Al2B4N3P3 in C222 (under uniaxial strain of -1.5% in the [100] direction) was studied in r²SCAN, where its V/N equals 10 Å³ per atom.
Ca2Au intermetallic in Cmce (under uniaxial strain of -0.5% in the [100] direction) was studied in HSE06, where its V/N equals 35 Å³ per atom.
Within BLYP+D4, Cd2Be2STe3 in Pmm2 (remark: doubtful) is found to have a mean clamped-ion dielectric constant of 7.729 and a n_∞ (orientational average) of 2.780.
Within OFR2, the calcium oxide CaO in F-43m is found to have a total energy with respect to the NaCl-type structure of 249.6 meV per atom.
K2AgRhH6 in P-3m1 was studied in HISS, where its computed energy band gap equals 3.6 eV.
Within HSE06, rocksalt LaO in Fm-3m ((001) in-plane biaxial strain of +3%, no out-of-plane cell relaxation) is found to have a N(E) within ~0.2 eV of E_F of 0.433 states/eV per atom and a mean Fermi velocity ⟨v_F⟩ of 8.484 10⁵ m/s.
the silver zinc aluminum oxide AgZn2AlO4 in I-42m was studied in r²SCAN (remark: without LO-TO splitting), where its maximum zone-center phonon frequency (no LO-TO splitting) equals 733 cm-1.
Y2PdAg intermetallic in Fm-3m was studied in r²SCAN, where its volumetric mass density equals 7.211 g/cm3, its nearest-neighbor distance averaged over all atoms equals 3.084 Å, its lattice parameter a equals 7.122 Å and its avg. NN distance at the Y site (8 neighbors) equals 3.084 Å.